First-principles data

Compound  Symmetry  System  Functional  Remark  Result
CoIr2Y2  No. 71  at 15 GPa  DFT-PBEsol  -  volume 17 Å³/atom
Au2Ba  No. 191  -  DFT-HSE06  doubtful: it includes the strain energy of another functional's geometry  formation energy -0.7 eV/atom
Ca2CPNIBr  Pm  -  DD-r2SCANH  -  theoretical band gap 4.5 eV
O5SeSn  No. 15  -  LAK  -  median energy of the optical transitions 9.698 eV